DFT results

r2SCAN+rVV10 gives CsSi3As3 [Pbam, no. 55] an atomic volume of 27.3 Å³ per atom.